Task: estimate the DFT-PBEsol result for a (11-20)-oriented Ba4IrCuZn2 surface (P-6m2, hexagonal) (4.4 Å slab).
Answer: work function Φ 2.54 eV

Q: What does DFT-HSE06 give for a (100)-oriented ZrAg2 surface (I4/mmm, tetragonal) (7.0 Å slab)?
A: The work function Φ is 3.63 eV.

Task: estimate the DFT (LDA) result for a (010) thin film of TaWSi (~9 Å slab cut parallel to the {100} planes of the tetragonal parent structure).
Answer: work function Φ 4.30 eV

Q: What does BEEF-vdW give for a neutral vacancy on the Te sublattice in a sheet of Ti2SiAsTe2 (cell size N_atoms = 24) (remark: doubtful)?
A: The work function Φ is 4.74 eV.

Task: estimate the DFT-HSE06 result for a (110) thin film of Pt3Pd2 (~8 Å thick ({100} of the parent cubic lattice), outermost Pd replaced by Cu).
Answer: work function Φ 5.24 eV

Q: What does DFT-HSE06 give for a (11-20)-oriented BaPdAg2 surface (R-3m, rhombohedral) (6.9 Å slab)?
A: The work function Φ is 3.30 eV.

Q: What does r2SCAN+SOC give for a (100)-oriented Hf2Zr2CN surface (Cmmm, orthorhombic) (15.1 Å slab)?
A: The work function Φ is 3.46 eV.

Task: estimate the DFT-PBEsol result for a (0001)-oriented MnPt2Ni9 surface (P-3m1, trigonal) (12.4 Å slab).
Answer: work function Φ 5.25 eV